Calculated properties

Ge6Nb2Ta (C222) was studied in OFR2, where its density of states within about 0.4 eV of the Fermi energy equals 0.332 states/eV per atom.